Computed values

freestanding (100)-oriented monoclinic ZrO2 (P21/c) thin film with a thickness of 6 cation layers, bare slab, in-plane cell relaxed, areas from the unrelaxed cell / r²SCAN+rVV10 (remark: this method missed its lab check) / surface relaxation of the metal-layer spacing d_1,2 compared with the bulk crystal (first layer outermost, mean of both surfaces): -1.9 % / surface relaxation of the metal-layer spacing d_2,3 compared with the bulk crystal (first layer outermost, mean of both surfaces): 0.4 % / surface relaxation of the metal-layer spacing d_3,4 compared with the bulk crystal (first layer outermost, mean of both surfaces): 0.0 %
free-standing (110) film of 5 cation layers cut from zinc blende (F-43m) ZnO, 4.5 x 4.5 x 4.5 Å reference cell for hkl, uncovered surfaces / r²SCAN+rVV10 (remark: this method missed its lab check) / surface relaxation of the metal-layer spacing d_1,2 compared with the bulk crystal (first layer outermost, mean of both surfaces): -16.5 % / surface relaxation of the metal-layer spacing d_2,3 compared with the bulk crystal (first layer outermost, mean of both surfaces): 2.6 %
free-standing rutile (P42/mnm) GeO2(100) slab with 10 cation layers, zero adsorbate coverage / r²SCAN+rVV10 (remark: this method missed its lab check) / surface relaxation of the metal-layer spacing d_1,2 compared with the bulk crystal (first layer outermost, mean of both surfaces): 0.0 % / surface relaxation of the metal-layer spacing d_2,3 compared with the bulk crystal (first layer outermost, mean of both surfaces): 0.3 % / surface relaxation of the metal-layer spacing d_3,4 compared with the bulk crystal (first layer outermost, mean of both surfaces): 0.2 % / surface relaxation of the metal-layer spacing d_4,5 compared with the bulk crystal (first layer outermost, mean of both surfaces): 0.1 % / surface relaxation of the metal-layer spacing d_5,6 compared with the bulk crystal (first layer outermost, mean of both surfaces): 0.1 %
a free-standing (101) film of 6 cation layers cut from rutile (P42/mnm) TiO2, 2×1 cell, with 5 H2O taken up on each face per 50 Å² cell / r²SCAN+rVV10 (remark: not checked against measurements; some molecules are loosely bound and turn easily; sensitive to the arrangement of H) / bulk-referenced out-of-plane strain between cation planes 1 and 2 (labeled from the higher-vacuum-level side): -0.5 % / bulk-referenced out-of-plane strain between cation planes 2 and 3 (labeled from the higher-vacuum-level side): 0.6 % / bulk-referenced out-of-plane strain between cation planes 3 and 4 (labeled from the higher-vacuum-level side): -0.7 % / bulk-referenced out-of-plane strain between cation planes 4 and 5 (labeled from the higher-vacuum-level side): 1.4 % / bulk-referenced out-of-plane strain between cation planes 5 and 6 (labeled from the higher-vacuum-level side): -1.9 %
a free-standing (011) film of 8 cation layers cut from polar orthorhombic (Pca21) HfO2, polar axis c, 1×2 cell, with 3 × (F⁻ added on the positive face and O replaced by F on the negative face) per 74 Å² cell / r²SCAN+rVV10 (remark: not checked against measurements; it may have no barrier to the lower form; only metastable) / (d_1,2 − d_bulk)/d_bulk for cation planes numbered from the +P face: -18.9 % / (d_2,3 − d_bulk)/d_bulk for cation planes numbered from the +P face: 5.9 % / (d_3,4 − d_bulk)/d_bulk for cation planes numbered from the +P face: -4.1 % / (d_4,5 − d_bulk)/d_bulk for cation planes numbered from the +P face: -0.8 % / (d_5,6 − d_bulk)/d_bulk for cation planes numbered from the +P face: -0.2 % / (d_6,7 − d_bulk)/d_bulk for cation planes numbered from the +P face: 1.8 %
polar o-phase (Pca21) Hf0.5Zr0.5O2 (101) film with 8 layers of metal ions and vacuum on both sides, clean slab, polar axis along c, alternating Hf/Zr layers, in-plane lattice constants optimized, areas and face polarity labels taken from the as-cut slab / r²SCAN+rVV10 (remark: this method missed its lab check; the film left that phase as it relaxed, and what it became depends on the search) / (d_1,2 − d_bulk)/d_bulk for cation planes numbered from the +P face: -1.3 % / (d_2,3 − d_bulk)/d_bulk for cation planes numbered from the +P face: 8.7 % / (d_3,4 − d_bulk)/d_bulk for cation planes numbered from the +P face: 9.6 % / (d_4,5 − d_bulk)/d_bulk for cation planes numbered from the +P face: 7.3 % / (d_5,6 − d_bulk)/d_bulk for cation planes numbered from the +P face: 9.8 % / (d_6,7 − d_bulk)/d_bulk for cation planes numbered from the +P face: 7.4 %
isolated slab of 10 cation layers cut parallel to the (010) plane of β-Ga2O3 (space group C2/m), planes indexed using lattice constants 12.2, 3.0, 5.8 Å, surface oxygen replaced by NH, 3 on each face of the 69 Å² cell / r²SCAN+rVV10 (remark: not checked against measurements) / surface relaxation of the metal-layer spacing d_1,2 compared with the bulk crystal (first layer outermost, mean of both surfaces): -14.8 % / surface relaxation of the metal-layer spacing d_2,3 compared with the bulk crystal (first layer outermost, mean of both surfaces): 8.2 % / surface relaxation of the metal-layer spacing d_3,4 compared with the bulk crystal (first layer outermost, mean of both surfaces): -4.4 % / surface relaxation of the metal-layer spacing d_4,5 compared with the bulk crystal (first layer outermost, mean of both surfaces): 3.3 % / surface relaxation of the metal-layer spacing d_5,6 compared with the bulk crystal (first layer outermost, mean of both surfaces): -3.0 %
a free-standing (0001) film of 6 cation layers cut from wurtzite (P63mc) AlN, 2×2 cell, with 3 × (NH2⁻ added on the positive face and H⁺ added on the negative face) per 33 Å² cell / r²SCAN+rVV10 (remark: not checked against measurements) / (d_1,2 − d_bulk)/d_bulk for cation planes numbered from the +P face: 0.5 % / (d_2,3 − d_bulk)/d_bulk for cation planes numbered from the +P face: 0.4 % / (d_3,4 − d_bulk)/d_bulk for cation planes numbered from the +P face: 0.4 % / (d_4,5 − d_bulk)/d_bulk for cation planes numbered from the +P face: 0.4 % / (d_5,6 − d_bulk)/d_bulk for cation planes numbered from the +P face: 0.6 %